Simulation summary

At the transition-state theory on rev-vdW-DF2//r2SCAN+rVV10 (no better than guessing on published processes) level, the initial uptake of (2,4-dimethylpentadienyl)(ethylcyclopentadienyl)ruthenium after the inhibitor trimethoxy(propyl)silane (100 Pa; a full layer wherever it stays) on clean Ru(0001) compared with amorphous SiO2 with an OH density of 4.1 nm⁻² (precursor at 10 Pa) (remark: this method missed its lab check on sticking probabilities; first steps on ideal surfaces, not a film's selectivity; one patch of a glass that a learned potential made; the slab has a lower form; this approach missed its lab check on selectivity; uptake on Ru(0001) may be too high; uptake on SiO2 is rough) shows a log10 of the Ru(0001)/SiO2 uptake rate ratio at 250 °C of -8.8 and a log10 of the Ru(0001)/SiO2 uptake rate ratio at 350 °C of -8.3.